Calculated properties

hcp Ru(0001) / AlNi-terminated Cmmm Ni5Al3(001) junction, listed from the bottom up, matched at 15:4 surface cells, strained by up to 2.7%, each crystal's close-packed rows turned from the last one's by 14° | r2SCAN + Landauer transport (remark: this method missed its lab check on sharp joins of pure metals; an idealized interface; it has moments that may be an artifact) | specific resistance 1.93 fΩ m² | mean electron reflection probability (incident from the lower Ru) 80.1 % | mean electron reflection probability (incident from the upper Ni5Al3) 49.2 % | Landauer conductance per area 0.3346 ×10¹⁵ S/m²
layer of atomically adsorbed F on the CoAl(110) face terminated by both Al and Co, 4.4 F atoms/nm² | r2SCAN+rVV10 on rescaled rev-vdW-DF2 geometries (remark: the same calculation in rev-vdW-DF2 missed its lab check on pure metals; the slab may have a lower magnetic state) | mean adsorption energy per F atom (F taken from gaseous HF minus ½ H2, negative if exothermic) -1.26 eV
surface reaction MoCl₅* + SiCl₃* → MoCl₄* + SiCl₄* on the mixed Mo/Si-terminated (110) surface of tetragonal MoSi₂ | RPBE//rev-vdW-DF2 | activation barrier from the separately adsorbed reactants 0.73 eV
IrAl in Pm-3m, random distribution of interstitial nitrogen, 11.8 per 100 lattice sites, begun on the site that a learned potential chose | GGA-PBEsol (remark: the interstitials may not be on their most stable site; many interstitials left their starting site) | typical distance from N to the nearest N 2.78 Å | typical distance from N to the nearest Al 1.87 Å | typical distance from N to the nearest Ir 2.03 Å | typical distance from Al to the nearest Al 2.90 Å | typical distance from Al to the nearest Ir 2.50 Å | typical distance from Ir to the nearest Ir 2.86 Å
reaction SiH₂I₂* → SiHI₂* + H* on Ni-terminated δ-Ni₂Si(100) (b < a < c) with 22.9 Ni per nm² preadsorbed, 1.05 nm² cell | optB88-vdW//rev-vdW-DF2 (remark: not checked against measurements; it may split as it lands; an adsorbed state may be short-lived) | reaction energy (each species adsorbed separately) -1.63 eV
Ti-terminated C49 TiSi2(010) / 7 atomic planes of Ta-terminated rock-salt TaN(111) / Ti-terminated C49 TiSi2(010) junction, listed from the bottom up, matched at 8:12:8 surface cells, strained by up to 2.9%, each crystal's close-packed rows turned from the last one's by 11° then 11° | GGA-PBEsol (remark: the same calculation in r2SCAN missed its lab check; an idealized interface) | work of adhesion (between the TaN and the upper TiSi2) 4.34 J/m²
substitutional Sc at the Ni site 1.7 Å below the Ni/Si-terminated NiSi(111) surface, axes b < a < c, Sc relaxes off the site | RPBE on rescaled rev-vdW-DF2 geometries (remark: the same calculation in rev-vdW-DF2 missed its lab check on pure metals; a host atom moved far off its site; metastable, as a structure with a displaced host atom lies lower; reference state: metastable, as a structure with a displaced host atom lies lower) | segregation energy (from the like site 4.0 Å deep, negative if this site is favored) -1.30 eV
a C vacancy near the interface of Al2O3 on 4H-SiC(0001), 5.9 Å into the 4H-SiC from interface 2, the C face, (000-1), of 4H-SiC against Al2O3, at a site bonded to 4 Si | HSE06 hybrid DFT (remark: one site in one model; this method missed its lab check; includes rebonding) | mass-weighted displacement ΔQ between the charge states (0/-2) 4.7 amu^½ Å
hydroxylated monoclinic HfO2(001), with 7.6 bridging OH per nm², reaction O-H* + O-Si(SiCl3)Cl2* → (O)2Si(SiCl3)Cl* + HCl (later ligand exchange; following O-H* + Si2Cl6 → O-Si(SiCl3)Cl2* + HCl; the grafted Si is bonded to two O and one OH of the surface; SiCl3 = trichlorosilyl), 1.06 nm² cell | HSE06-D3(BJ)//r2SCAN+rVV10 (remark: not checked against measurements) | reaction energy (to the separated products) 1.81 eV | reaction energy (to the separated products, at the best site found) 0.74 eV
luzonite Ga₃AlAs₄, interstitial C (Cᵢ), an ordered alloy | r2SCAN with HSE06 band edges (remark: a lower state may be missing) | zero phonon line (hole capture at charge -1) 1.02 eV | relaxation energy (hole capture at charge -1) 0.33 eV | mean phonon energy (hole capture at charge -1) 34 meV | lower bound on the Huang Rhys factor (hole capture at charge -1) 9.7 | classical barrier to nonradiative capture (hole capture at charge -1) 0.37 eV | emission width at 300 K (hole capture at charge -1) 0.33 eV
reaction Ir(C2H4)2(Cp)* → Ir(C2H4)(Cp)* + C2H4* on Ir(211) precovered with 1.6 (Cp) per nm², 1.82 nm² cell | r2SCAN+rVV10//rev-vdW-DF2 (remark: the same calculation in rev-vdW-DF2 missed its lab check on clean surfaces' barriers) | energy of the transition state relative to the gas-phase reactant -3.18 eV
a 4-layer stack of WSi2N4 in AbBcBbA CaAbAaC AbBcBbA BcCaCcB stacking, sites lettered from the bottom, anions in capitals | rev-vdW-DF2 with spin-orbit coupling (remark: not checked against measurements) | share of the conduction band minimum on layer 1 from the bottom 0.00 % | share of the conduction band minimum on layer 2 from the bottom 0.00 % | share of the conduction band minimum on layer 3 from the bottom 0.00 % | share of the conduction band minimum on layer 4 from the bottom 100 %
HZO in Pc, pair made of C substituting for O and Al substituting for Hf (C_O–Al_Hf), polar orthorhombic phase, Hf and Zr in alternate (001) planes, charge 0, at a 3-fold site of O, C1 symmetry, atom: the defect's C, with 1 O, 1 Al and 1 Zr as neighbours | r2SCAN meta-GGA | on-site force constant (stiffest axis, with all other atoms held) 25.4 eV/Å² | on-site force constant (middle axis, with all other atoms held) 15.3 eV/Å² | on-site force constant (softest axis, with all other atoms held) 6.26 eV/Å²
TiN in Fm-3m, randomly placed S atoms on N sites, 12.0 per 100 lattice sites, or 24% of the N sites | GGA-PBEsol | root-mean-square displacement of the atoms from their lattice sites 0.22 Å | largest principal strain against the perfect crystal at equal volume (in any cell, uncertain by up to 2 points) 0.8 %
monoclinic (P21/c) HfO2 with Sc on 9.38% of the cation sites and V on 9.38% of the cation sites, stress-free, one quasi-random Hf26Sc3V3O64 cell | HSE06 on r2SCAN+rVV10 geometries (remark: not checked against measurements) | calculated band gap (counting any defect levels) 3.19 eV
magnesium oxide, pair made of F substituting for O and F substituting for O (F_O–F_O), charge +1, spin 1/2, about D2h symmetry, nucleus: O with 6 Mg at 2.09 to 2.14 Å, 2.09 Å from the atom with the most spin, mean of 4 alike | HSE06 hybrid DFT (remark: this charge is never the stable one) | isotropic ¹⁷O hyperfine coupling a -81.5 MHz | axial ¹⁷O hyperfine coupling b (A∥ = a + 2b) -2.86 MHz | net spin on the atom (in its Voronoi cell) 0.034 electrons | net s spin on the atom (in its PAW sphere) 0.009 electrons | net p spin on the atom (in its PAW sphere) 0.012 electrons
ScAl in Pm-3m, vacancy-assisted Ti migration, on Al's site, paired with a vacancy of Al | PBEsol on r2SCAN geometries (remark: not checked against measurements; the whole cell distorts, so it may depend on the cell's size; an upper bound; activation energies built on it missed their lab check) | migration barrier (in all three dimensions) 2.76 eV | top of the highest hop in which the guest moves (above the lowest guest-vacancy pair) 1.67 eV
Si(111), with one OH on each top Si atom, reaction O-H* + AlMe3 → O-AlMe2* + CH4 (first ligand exchange), 1.15 nm² cell | HSE06-D3(BJ)//r2SCAN+rVV10 (remark: its k-points omit Γ, so the gap may be too wide) | calculated gap of the thin slab with its surface states (before the step) 1.74 eV | highest occupied level of the slab (before the step, relative to vacuum) -4.91 eV | lowest unoccupied level of the slab (before the step, relative to vacuum) -3.17 eV | calculated gap of the thin slab with its surface states (at the transition state) 1.74 eV | calculated gap of the thin slab with its surface states (after the step, with any gaseous product gone) 1.72 eV | highest occupied level of the slab (after the step, with any gaseous product gone, relative to vacuum) -5.29 eV
interstitial carbon near the interfaces of SiO₂ with the two polar faces of 4H-SiC (model 3), 0.6 Å into the amorphous SiO2 from interface 2, the C face, (000-1), of 4H-SiC against SiO2, bonded to 1 C + 1 O at charge +2, bonded to 1 C + 1 H + 2 Si at charge -2 | HSE06 hybrid DFT (remark: one site in one model; the defect moves or rebonds away from this site) | net spin moment (charge state +1) 1 μB | length of the C atom's shortest bond, to H (charge state +1) 1.093 Å | intrinsic atomic orbital (IAO) charge of the C atom (charge state +1) 0.27 e | largest Hirshfeld spin of one atom, on C (charge state +1) 0.59 μB
H interstitial in amorphous In-Ga-O (In:Ga = 1:1), 180-atom sample no. 2, Fermi level at the conduction band minimum, against ½H2 | r2SCAN meta-GGA (remark: a learned potential made the glass; the activation energy is too high, to judge by measurements) | lowest formation energy plus long-range migration barrier (charge +1) 0.01 eV
W(110), with half a layer of O in threefold hollows (2×1), band of the antisymmetric deformation of CH3 bonded to Si (6 modes per cell) at the reacting site after the step SiMe3(NMe2) → SiMe3* + NMe2*, 1.1 nm² cell | rev-vdW-DF2 (remark: such values missed their lab check in r2SCAN+rVV10; the product may have lower forms) | harmonic wavenumber (intensity-weighted mean) 1407 cm-1
rhodium aluminide in Pm-3m, Pt substituting for Rh (Pt_Rh) | r2SCAN meta-GGA (remark: not checked against measurements) | solution energy (against bulk Pt and bulk Rh) 0.56 eV
amorphous In-Ga-Zn oxide (In:Ga:Zn = 5:1:3), Ga atom (bonded to 4 O; 3.88 Å from the defect) at an O vacancy (charge 0; the missing O was bonded to 2 In, 1 Ga and 1 Zn; nearest metals In at 1.7 Å, In at 1.9 Å, Zn at 2.6 Å, Ga at 3.2 Å and Ga at 3.3 Å) | r2SCAN meta-GGA (remark: not checked against measurements; a learned potential made the glass; with the core hole its sign may differ) | initial-state Ga 1s binding-energy shift (relative to its element's mean in the defect-free film) 0.12 eV | initial-state Ga 1s binding-energy shift (relative to the same atom without the defect) 0.01 eV
c-indium oxide, interstitial Na (Naᵢ), charge +1, no free-carrier scattering | r2SCAN + T-matrix and Boltzmann transport (remark: this method missed its lab check on dopants that give free carriers; the defect's scattering is probably a little low) | threshold defect concentration (lowering the lattice thermal conductivity at 300 K by 10%) 1.2e+20 cm⁻³
hydroxylated rutile SnO2(110), with 4.7 terminal OH and 4.7 bridging OH per nm², ordered monolayer of the silanetriol C6H8O3Si (O-H* + R-Si(OH)3 → O-Si(OH)2R* + H2O, R = phenyl), 4.66 molecules per nm², 2 per cell | r2SCAN+rVV10 on rev-vdW-DF2 geometries (remark: this kind of calculation missed its lab check; sensitive to the slab's thickness; such changes were mostly too negative; the silanes aren't cross-linked; includes a rearrangement of the surface; may be far off, as the layer closes the slab's gap) | change in work function on coating (the step in the vacuum level, with no band bending) -0.19 eV
clean Ge(100)-p(2×2) surface with asymmetric dimers, N atom (in C8H24N4Ta; bonded to 2 C and Ta; N-C 1.45 to 1.46 Å, N-Ta 2.04 Å) of the adsorbed product of the step Ta(NMe2)5 → Ta(NMe2)4* + NMe2*, coverage 0.78 per nm² | r2SCAN ΔSCF on r2SCAN+rVV10 geometries (remark: not checked against measurements; the product may have lower forms) | core-level N 1s binding-energy shift (relative to N bonded to 2 C and Ta in gaseous Ta(NMe2)5, a mean over 5 such atoms) 0.40 eV | initial-state part of the N 1s shift (relative to N bonded to 2 C and Ta in gaseous Ta(NMe2)5, a mean over 5 such atoms) 1.89 eV | final-state (screening) part of the N 1s shift (relative to N bonded to 2 C and Ta in gaseous Ta(NMe2)5, a mean over 5 such atoms) -1.49 eV
bare Au(100) following chlorine adsorption, 11.9 × 10¹⁴ cm⁻² Cl added, removal of one surface atom as AuCl2(g), 1.34 nm² cell | r2SCAN+rVV10 (remark: not checked against measurements; a rebuilt layer, which a real surface needn't reach; an upper bound) | removal energy (at the easiest site found, with any ligands taken from the surface) 2.56 eV
the gas-phase silylation MoO2I2 + SiHCl3 → MoO2(SiCl3)I + HI | ωB97X-D3(BJ) (remark: a species has a lower, rearranged form) | reaction entropy at 298 K and 1 bar -8.9 J/(mol K) | zero-point contribution to the reaction enthalpy -9.3 kJ/mol
the second transition state in the aqueous cleavage of the Si-O bond of SiF3-OSiH3 (a cluster model of SiO2) by HF2⁻, no further explicit waters, etchant at 1 mol/L, associative path; at this point: Si-F forms and H transfer | B3LYP-D4/C-PCM | Si-O distance (bond to the leaving group) 1.811 Å | magnitude of the imaginary frequency 812 cm-1 | Si-F distance (forming bond) 2.133 Å | angle between the forming bond and the bond to the leaving group 68 degrees
bismuth cluster (n = 4) on a bare RuO₂(110) substrate, lowest flat-lying form | GGA-PBEsol (remark: the slab's magnetism may be an artefact) | shortest Bi-Bi distance within the cluster 3.02 Å | shortest distance to a surface O atom 2.15 Å | net Bader charge on the cluster 2.24 e | net Hirshfeld spin moment on the cluster 0.0 μB | adhesion energy against the free cluster frozen in this shape (positive if bound) 6.67 eV
the reaction SiH3CH3* → CH3* + SiH3* on Si-terminated C54-TiSi2(111) precovered with 1.7 C6H6 per nm², 1.82 nm² cell | RPBE//rev-vdW-DF2 (remark: not checked against measurements; an adsorbed state may be short-lived) | reaction energy (each species adsorbed separately) 0.10 eV
a-InGaZnO₄ (6.9 OH/nm²), band of the O-H stretch of weakly hydrogen-bonded OH bonded to two Zn (one mode per cell) at the reacting site after the step O-H* + TiCl4 → O-TiCl3* + HCl, 1.2 nm² cell | r2SCAN+rVV10 (remark: not checked against measurements; one small patch, and a learned potential made the glass; the product may have lower forms) | infrared intensity (per cell, field normal to the surface) 20 km/mol